{"formula": "TaV2MoP4", "sg": "Pmm2", "xc": "r2SCAN", "ρ(300 K) [micro-ohm cm]": 36.1}
{"formula": "SrOF", "sg": "C2/m", "case": "in the unit cell of CaOF", "xc": "r2SCAN", "ε(0)": 5.5}
{"formula": "Y2ErAuZn2", "sg": "P-3m1", "xc": "r2SCAN", "magnetization M [μ_B/atom]": 0.47}
{"formula": "LiHfPtGa", "sg": "F-43m", "xc": "PBEsol", "elastic stiffness coefficient c44 [GPa]": 112.1, "isotropic Poisson ratio (VRH)": 0.289, "longitudinal acoustic velocity (polycrystalline average) [km s⁻¹]": 4.487, "polycrystalline transverse sound velocity [km s⁻¹]": 2.444, "Debye temperature ΘD from the average sound velocity [K]": 328.1}
{"formula": "CdSiN2", "sg": "I-4m2", "xc": "HISS", "remark": "doubtful", "computed energy band gap [eV]": 1.33}
{"formula": "GaO", "sg": "Immm", "case": "+4.5% (001) biaxial strain, out-of-plane dimension fixed", "xc": "HSE06", "computed energy band gap [eV]": 2.32}
{"formula": "FeNi3B2", "sg": "Fmm2", "xc": "r²SCAN-L", "remark": "not the ground state; doubtful: it includes the strain energy of another functional's geometry", "formation energy from the elements [eV/atom]": -0.20}
{"formula": "Mg2SeTe", "sg": "I-42d", "xc": "PET-OMAD-S (machine-learned potential)", "remark": "without LO-TO splitting", "top zone-centre optical mode [cm-1]": 292}
{"formula": "sphalerite ZnSe", "case": "+1.5% axial strain in the [111] direction", "xc": "PBEsol", "wavenumber of the lowest-lying optical phonon at the Brillouin zone centre (negative if imaginary) [cm-1]": 204.6, "direction-averaged lattice contribution to the thermal conductivity at 300 K [W m⁻¹ K⁻¹]": 18.35, "300 K lattice thermal conductivity (LTC) transverse to the c axis [W m⁻¹ K⁻¹]": 18.01, "lattice thermal conductivity in the c direction at 300 K [W m⁻¹ K⁻¹]": 19.04, "mean phonon thermal conductivity κph at 300 K, excluding phonon-isotope scattering [W m⁻¹ K⁻¹]": 19.29, "experiment": "unstrained ZnSe (F-43m): thermal conductivity 0.19 W/(cm K) (298 K); unstrained ZnSe (cubic, F-43m): thermal conductivity 18 W/(m K) (single crystal); unstrained ZnSe (sphalerite, F-43m): thermal conductivity 19 W/(m K)"}
{"formula": "Sr4ZnIn", "sg": "P4/mmm", "xc": "r2SCAN", "out-of-plane (c-axis) ρλ product [10⁻¹⁶ Ω m²]": 23.23}
{"formula": "MgCdZn5S7", "sg": "R3m", "xc": "r2SCAN", "formation energy from the elements [eV/atom]": -1.05}
{"formula": "CdNbNi2", "sg": "P4/mmm", "xc": "BEEF-vdW", "average volume per atom [Å^3/atom]": 15.1}
{"formula": "Ti4IrAu", "sg": "P4/mmm", "xc": "r2SCAN", "average volume per atom [Å^3/atom]": 16.2}
{"formula": "K2PbGeBr6", "sg": "R3", "case": "at 3 GPa", "xc": "LDA", "remark": "doubtful: it relaxed to a cell whose proportions differ from the given one's by over 8%; without LO-TO splitting", "top zone-centre optical mode [cm-1]": 186}
{"formula": "Hg3ZnTe4", "sg": "Pm", "case": "-1.2% axial strain in the [100] direction", "xc": "PBEsol", "remark": "without LO-TO splitting", "top zone-centre optical mode [cm-1]": 174}
{"formula": "InGa2AlSb4", "sg": "Amm2", "case": "-3% (100) biaxial strain, out-of-plane dimension fixed", "xc": "MACE-MPA-0 (machine-learned potential)", "remark": "without LO-TO splitting", "top zone-centre optical mode [cm-1]": 308}